DFT results

| Crystal | System | Theory | Result |
|---|---|---|---|
| the transition state of the gas-phase protolysis Mo((CH3)3CN)2Cl2 + N2H4 → Mo((CH3)3CN)2(NH2NH)Cl + HCl | singlet path, step 1 of 2 | ωB97X-D3(BJ) | interatomic distance R(Mo-Cl) for the bond cleaved during the reaction 3.72 Å; MBO of the Mo–Cl bond that breaks in the reaction 0.09; interatomic distance R(H-N) for the bond cleaved during the reaction 1.07 Å; MBO of the H–N bond that breaks in the reaction 0.76; distance between the Mo and N atoms that become bonded in the reaction 2.11 Å; MBO of the Mo–N bond that forms in the reaction 1.00 |
| transition state of the gas-phase silylation Mo((CH3)3CN)2Cl2 + SiH4 → Mo((CH3)3CN)2(SiH3)Cl + HCl | singlet-state reaction | ωB97X-D3(BJ) | breaking molybdenum–chlorine bond distance 2.63 Å; MBO of the breaking Mo–Cl bond 0.48; breaking hydrogen–silicon bond distance 1.93 Å; MBO of the breaking H–Si bond 0.20; r_Mo–Si (forming bond) 2.63 Å; Mayer's bond order for the nascent molybdenum-silicon bond 0.75 |
| transition state for the gas-phase protolysis reaction Mo(OH)₃Cl₂ + H₂O → Mo(OH)₄Cl + HCl | on the doublet potential energy surface | ωB97X-D3(BJ) | breaking molybdenum–chlorine bond distance 3.01 Å; MBO of the breaking Mo–Cl bond 0.32; breaking hydrogen–oxygen bond distance 1.39 Å; MBO of the breaking H–O bond 0.25; r_Mo–O (forming bond) 1.99 Å; Mayer's bond order for the nascent molybdenum-oxygen bond 0.76 |